DFT results

Ta4W5Mo [P4/mmm], Hf substituting for Ta (site 1 of 2), 1 in 16 by SG4 (remark: doubtful: it includes the strain energy of another functional's geometry) -> energy of substitution 0.7 eV
HfCuAl5 [P4/mmm], neutral B interstitial, 28-atom cell, from the pure elements by DFT (r2SCAN) -> E_form 1.2 eV
zinc polonide(110) [F-43m], 20.0-Å-thick slab by hybrid DFT (HSE06) -> calculated E_g (direct) 0.978 eV
LiMgBN2(100) [I-4m2], 11.3-Å-thick slab by HSEsol -> calculated E_g (direct) 3.634 eV
TaNb2WS8 [Pmm2] by rev-vdW-DF2 -> average DOS within approximately ±0.4 eV of the Fermi level 0.546 states/eV per atom
Cr-Al compound CrAl4 [I4/m] by DFT (PBEsol) (remark: without LO-TO splitting) -> highest optical phonon frequency at Γ 402 cm^-1
cesium metavanadate(010) [Pbcm], 6.1-Å-thick slab by DFT-LDA -> valence band maximum below the vacuum level 6.0 eV
L12 VIr3, Mo_V defect, substitution level 1/8 by rMS-RPBEl -> average DOS within approximately ±0.4 eV of the Fermi level 0.612 states/eV per atom
Co-Cu-Al compound Co3CuAl2 [P4mm], (110) surface, 7.9-Å-thick slab by hybrid DFT (HSE06) (remark: doubtful: it includes the strain energy of another functional's geometry) -> γ_surf 1.1 J/m^2
indium monotelluride [Fm-3m], Au_In defect, substitution level 1/16 by vdW-DF3-opt2 -> average DOS within approximately ±0.4 eV of the Fermi level 0.412 states/eV per atom
Ir-Al-Co compound Ir8Al7Co [I4/mmm], near pair by PBEsol+DMFT -> largest paramagnetic-state d-shell local moment at long times 1.869 Bohr magnetons, largest instantaneous d-shell moment m_inst 1.998 Bohr magnetons
ruthenium tetracarbonyl [Ibam] by DFT-LDA -> calculated largest gap near E_F 2.220 eV, calculated HOMO-LUMO energy gap ΔE_HL 2.220 eV
ordered Hf0.75Ti0.25Te2 [R-3m], atomically thin sheet, number of layers: 3 by r2SCAN+D3(BJ) -> cleaving energy 0.3 J/m^2
zirconium titanium nitride ZrTi4N2 [R-3m] by MS-B86bl -> average DOS within approximately ±0.4 eV of the Fermi level 0.886 states/eV per atom
GaAl3PSb3(11-20) [R3m], 4.2-Å-thick slab by hybrid DFT (HSE06) -> calculated E_g (direct) 2.332 eV
YAgSSe [P2_1] by r2SCAN+rVV10 -> calculated band-gap energy 1.4 eV
CaLa2Cu2O6 [I4/mmm], (101) surface, 3.7 Å film by HSEsol -> vacuum work function 5.1 eV
zinc indium iron oxide Zn3InFeO6 [R3m], V_O[0] defect (site 4 of 6), supercell size: 33 atoms by hybrid DFT (HSE06) (remark: not the ground state) -> average DOS within approximately ±0.4 eV of the Fermi level 0.040 states/eV per atom, spin polarization ratio near the Fermi energy 42.12 %, total spin magnetic moment of the cell 14.99 Bohr magnetons, maximum site-projected spin moment 4.055 Bohr magnetons
La3YAg4O4 [I4mm] by SevenNet-l3i5 (machine-learned potential) -> E_form -1.9 eV/atom
Ni-Zn-Sn compound Ni6ZnSn [P-6m2] by DFT (r2SCAN) -> average DOS within approximately ±0.4 eV of the Fermi level 0.830 states/eV per atom, spin polarization ratio near the Fermi energy -42.81 %, maximum site-projected spin moment 0.314 Bohr magnetons
In2Al2AsSb3 [P1], neutral Al-on-As antisite, 32-atom cell, from the pure elements by hybrid DFT (HSE06) (remark: doubtful: it includes the strain energy of another functional's geometry) -> E_form 2.9 eV
Ga3Al3N4As2 [P3m1], V_As[0] defect (next to 3 Al and 1 Ga), supercell size: 36 atoms by HSEsol -> average DOS within approximately ±0.4 eV of the Fermi level 0.088 states/eV per atom
barium tin nitride Ba3SnN [P6_3/mmc] by DFT (r2SCAN) -> lattice parameter a 7.703 angstrom, lattice constant c 6.713 angstrom, density 5.244 g/cm³, mean nearest-neighbor separation 2.921 angstrom, min. internuclear distance 2.688 angstrom
ScAl2 [P63/mmc], Y substituting for Sc, 1 in 12 by r2SCAN+SOC -> average DOS within approximately ±0.4 eV of the Fermi level 0.544 states/eV per atom